Computed values

## non-crystalline Si3N4 with 4.3 surface NH2 and 4.3 surface NH per square nanometer, reaction RuCpEt(CO)2 → RuC9H10O2* (in which the surface's Si-N bond parts; RuCpEt(CO)2 = dicarbonyl(cyclopentadienyl)(ethyl)ruthenium) at a full inhibitor layer of acetylacetone (enol) (bound by Hacac + NH2* → C5H7O2* + NH3; 3.4 per nm²), less one molecule per cell,, 1.16 nm² cell, gas at 10 Pa
transition-state theory on ωB97M-V//r2SCAN+rVV10 results
remark: not checked against measurements; its edge-sharing tetrahedra may be unusually reactive; one patch of a glass that a learned potential made; the product can fall back, so it assumes a further step that takes 1 s; the slab has a lower form; with estimated vibrations
log10 of net reaction events per site per second at 150 °C, disregarding competing reactions: -24.1
log10 of net reaction events per site per second at 250 °C, disregarding competing reactions: -22.5
log10 of net reaction events per site per second at 350 °C, disregarding competing reactions: -21.3

## a-HfO2 (6.7 OH/nm²), reaction O-H* + Zr(NMe2)4 → O-Zr(NMe2)3* + HNMe2 (Zr(NMe2)4 = tetrakis(dimethylamido)zirconium), 1.19 nm² cell, gas at 10 Pa
transition-state theory on optB88-vdW//r2SCAN+rVV10 results
remark: r2SCAN+rVV10 missed its lab check on sticking probabilities; an upper limit; no saddle was found; one patch of a glass that a learned potential made; with estimated vibrations
log10 of net reaction events per site per second at 150 °C, disregarding competing reactions: 4.2
log10 of net reaction events per site per second at 250 °C, disregarding competing reactions: 4.1
log10 of net reaction events per site per second at 350 °C, disregarding competing reactions: 4.1
log10 of net reaction events per site per second at 450 °C, disregarding competing reactions: 4.1

## Cu(111) (clean surface), reaction Ru(EtCp)2 → C14H17Ru* + H* (by C-H scission; Ru(EtCp)2 = bis(ethylcyclopentadienyl)ruthenium) at a full inhibitor layer of iodoethane (bound by EtI → C2H5* + I*; 2.7 per nm²), less one molecule per cell,, 1.48 nm² cell, gas at 10 Pa
transition-state theory on optB88-vdW//r2SCAN+rVV10 results
remark: not checked against measurements; an unconfirmed saddle; assumes that the H is carried off; with estimated vibrations
log10 of net reaction events per site per second at 150 °C, disregarding competing reactions: 1.0
log10 of net reaction events per site per second at 250 °C, disregarding competing reactions: 0.8
log10 of net reaction events per site per second at 350 °C, disregarding competing reactions: 0.6

## clean TiN(100), reaction Si2Cl6 → Si(SiCl3)Cl2* + Cl*, 1.16 nm² cell, gas at 10 Pa
transition-state theory on r2SCAN+rVV10 results
remark: this method missed its lab check on sticking probabilities; a lower path may exist; an unconfirmed saddle; the adsorbed molecule has a nearly broken bond; the product can fall back, so it assumes a further step that takes 1 s; the product is barely a minimum; with estimated vibrations
log10 of net reaction events per site per second at 150 °C, disregarding competing reactions: -1.8
log10 of net reaction events per site per second at 250 °C, disregarding competing reactions: -1.5
log10 of net reaction events per site per second at 350 °C, disregarding competing reactions: -1.3
log10 of net reaction events per site per second at 450 °C, disregarding competing reactions: -1.2

## amorphous SiO2 with 4.1 OH per nm², reaction C8H11O2Si* + H* → C6H6 + C2H6O2Si* at a full inhibitor layer of trimethoxy(phenyl)silane (bound by SiPh(OMe)3 + H* → SiC8H11O2* + CH4O; 2.1 per nm²), 1.45 nm² cell
transition-state theory on r2SCAN+rVV10 results
remark: this method missed its lab check on layers' densities and losses; one patch of a glass that a learned potential made; the slab has a lower form
log10 of net reaction events per site per second at 150 °C, disregarding competing reactions: -8.0
log10 of net reaction events per site per second at 250 °C, disregarding competing reactions: -4.1
log10 of net reaction events per site per second at 350 °C, disregarding competing reactions: -1.4
log10 of net reaction events per site per second at 450 °C, disregarding competing reactions: 0.5

## Co(0001) (clean surface), reaction MoO2Cl2 → MoOCl2* + O* at a full inhibitor layer of ethanol (bound by EtOH → C2H5O* + ½ H2; 5.4 per nm²), less one molecule per cell,, 1.47 nm² cell, gas at 10 Pa
transition-state theory on rev-vdW-DF2//r2SCAN+rVV10 results
remark: not checked against measurements; its electronic state is in doubt; no saddle was found; the product can fall back, so it assumes a further step that takes 1 s; the products lie above the transition state; the reference layer relaxed to a lower form; with estimated vibrations
log10 of net reaction events per site per second at 250 °C, disregarding competing reactions: -11.5
log10 of net reaction events per site per second at 400 °C, disregarding competing reactions: -9.1
log10 of net reaction events per site per second at 550 °C, disregarding competing reactions: -9.5

## model native oxide of W: a-WO3, 4.1 OH nm⁻², reaction MoOCl4 → MoOCl3* + Cl*, 1.46 nm² cell, gas at 10 Pa
transition-state theory on HSE06-D3(BJ)//r2SCAN+rVV10 results
remark: r2SCAN+rVV10 missed its lab check on sticking probabilities; one patch of a glass that a learned potential made; the product can fall back, so it assumes a further step that takes 1 s; with estimated vibrations
log10 of net reaction events per site per second at 150 °C, disregarding competing reactions: -1.3
log10 of net reaction events per site per second at 250 °C, disregarding competing reactions: -3.8
log10 of net reaction events per site per second at 350 °C, disregarding competing reactions: -5.4
log10 of net reaction events per site per second at 450 °C, disregarding competing reactions: -6.7

## Ru(0001) (clean surface), reaction APTES → C9H22NO3Si* + H* (by C-H scission; APTES = (3-aminopropyl)triethoxysilane), 1.01 nm² cell, gas at 10 Pa
transition-state theory on optB88-vdW//r2SCAN+rVV10 results
remark: r2SCAN+rVV10 missed its lab check on sticking probabilities; crowded by its periodic images; with estimated vibrations
log10 of net reaction events per site per second at 150 °C, disregarding competing reactions: 4.2
log10 of net reaction events per site per second at 250 °C, disregarding competing reactions: 4.2
log10 of net reaction events per site per second at 350 °C, disregarding competing reactions: 4.2
log10 of net reaction events per site per second at 450 °C, disregarding competing reactions: 4.1

## a-Al2O3 (7.2 OH/nm²), reaction OH* + FC6H4NH2 → C6H5FN* + H2O, 1.11 nm² cell, gas at 10 Pa
transition-state theory on r2SCAN+rVV10 results
remark: this method missed its lab check on sticking probabilities; one patch of a glass that a learned potential made; the slab has a lower form
log10 of net reaction events per site per second at 150 °C, disregarding competing reactions: -4.7
log10 of net reaction events per site per second at 250 °C, disregarding competing reactions: -2.8
log10 of net reaction events per site per second at 350 °C, disregarding competing reactions: -2.7
log10 of net reaction events per site per second at 450 °C, disregarding competing reactions: -2.5

## a-Ta2O5 (4.7 OH/nm²), reaction [C4H9O3P]H* + Hf(NMe2)4 → [C4H9O3P]Hf(NMe2)3* + HNMe2 (Hf(NMe2)4 = tetrakis(dimethylamido)hafnium) at a full inhibitor layer of butylphosphonic acid (bound by BuPO3H2 + OH* → PC4H10O3* + H2O; 4.7 per nm²), less one molecule per cell,, 1.27 nm² cell, gas at 10 Pa
transition-state theory on r2SCAN+rVV10 results
remark: not checked against measurements; one patch of a glass that a learned potential made; the reference layer relaxed to a lower form; the slab has a lower form; with estimated vibrations
log10 of net reaction events per site per second at 150 °C, disregarding competing reactions: 4.1
log10 of net reaction events per site per second at 250 °C, disregarding competing reactions: 3.6
log10 of net reaction events per site per second at 350 °C, disregarding competing reactions: 2.4

## a-TiO2 (4.1 OH/nm²), reaction O-H* + Ti(NMe2)4 → O-Ti(NMe2)3* + HNMe2 (Ti(NMe2)4 = tetrakis(dimethylamido)titanium) at a full inhibitor layer of (dimethylamino)trimethylsilane (bound by SiMe3(NMe2) + H* → SiC3H9* + C2H7N; 3.4 per nm²), less one molecule per cell,, 1.46 nm² cell, gas at 10 Pa
transition-state theory on HSE06-D3(BJ)//r2SCAN+rVV10 results
remark: not checked against measurements; one patch of a glass that a learned potential made; with estimated vibrations
log10 of net reaction events per site per second at 150 °C, disregarding competing reactions: 4.2
log10 of net reaction events per site per second at 250 °C, disregarding competing reactions: 3.8
log10 of net reaction events per site per second at 350 °C, disregarding competing reactions: 2.7

## wurtzite CoO(0001) with 5.7 bridging OH per nm² (a model of native cobalt oxide), reaction HfCl4 → HfCl3* + Cl* at a full inhibitor layer of butanethiol (bound by BuSH + OH* → C4H9S* + H2O; 5.7 per nm²), less one molecule per cell,, 1.40 nm² cell, gas at 10 Pa
transition-state theory on optB88-vdW//r2SCAN+rVV10 results
remark: not checked against measurements; from a constrained structure, not a true saddle; in the adsorbed product the ligand only bridges to the surface; other bonds change too; the top may be a constrained point on the way into the layer; this method nearly closes the oxide's gap; with estimated vibrations
log10 of net reaction events per site per second at 150 °C, disregarding competing reactions: -6.2
log10 of net reaction events per site per second at 250 °C, disregarding competing reactions: -5.5
log10 of net reaction events per site per second at 350 °C, disregarding competing reactions: -6.4

## Mo(110) (clean surface), reaction Mo(C6H6)2 → C12H11Mo* + H* (by C-H scission) at a full inhibitor layer of bis(dimethylamino)dimethylsilane (bound by SiMe2(NMe2)2 → SiC6H17N2* + ½ H2; 2.0 per nm²), less one molecule per cell,, 1.54 nm² cell, gas at 10 Pa
transition-state theory on optB88-vdW//r2SCAN+rVV10 results
remark: not checked against measurements; a structure isn't fully relaxed; an unconfirmed saddle; assumes that the H is carried off; its electronic state is in doubt; the inhibitors move aside, over an unknown barrier; with estimated vibrations
log10 of net reaction events per site per second at 150 °C, disregarding competing reactions: 4.2
log10 of net reaction events per site per second at 250 °C, disregarding competing reactions: 4.2
log10 of net reaction events per site per second at 350 °C, disregarding competing reactions: 4.1

## bare C54-TiSi2(001) slab, reaction Ru(dmbd)(CO)3 → C9H9O3Ru* + H* (by C-H scission; Ru(dmbd)(CO)3 = tricarbonyl(2,3-dimethylbutadiene)ruthenium), 1.57 nm² cell, gas at 10 Pa
transition-state theory on optB88-vdW//r2SCAN+rVV10 results
remark: r2SCAN+rVV10 missed its lab check on sticking probabilities; assumes that the H is carried off; other bonds change too; the slab has a lower form
log10 of net reaction events per site per second at 150 °C, disregarding competing reactions: -0.2
log10 of net reaction events per site per second at 250 °C, disregarding competing reactions: 2.0
log10 of net reaction events per site per second at 350 °C, disregarding competing reactions: 3.4
log10 of net reaction events per site per second at 450 °C, disregarding competing reactions: 4.0

## Si0.5Ge0.5(100)(2×1) at 1 ML H coverage (one H on each dimer atom), reaction Ge-H* + Ge2H6 → Ge-GeH3* + GeH4, 1.22 nm² cell, gas at 10 Pa
transition-state theory on rev-vdW-DF2//r2SCAN+rVV10 results
remark: this method missed its lab check on sticking probabilities; one random arrangement of the alloy; with estimated vibrations
log10 of net reaction events per site per second at 150 °C, disregarding competing reactions: -19.2
log10 of net reaction events per site per second at 250 °C, disregarding competing reactions: -15.4
log10 of net reaction events per site per second at 350 °C, disregarding competing reactions: -12.8
log10 of net reaction events per site per second at 450 °C, disregarding competing reactions: -10.9

## W(110) (clean surface), reaction HfCp(NMe2)3 → C11H22HfN3* + H* (by C-H scission; HfCp(NMe2)3 = (cyclopentadienyl)tris(dimethylamido)hafnium) at a full inhibitor layer of butylphosphonic acid (bound by BuPO3H2 → PC4H10O3* + ½ H2; 5.4 per nm²), 1.48 nm² cell, gas at 10 Pa
transition-state theory on optB88-vdW//r2SCAN+rVV10 results
remark: not checked against measurements; a surface atom is drawn up, over an unknown barrier; from a constrained structure, not a true saddle; the final products' energy is unknown; with estimated vibrations
log10 of net reaction events per site per second at 150 °C, disregarding competing reactions: -114.1
log10 of net reaction events per site per second at 250 °C, disregarding competing reactions: -93.7
log10 of net reaction events per site per second at 350 °C, disregarding competing reactions: -79.8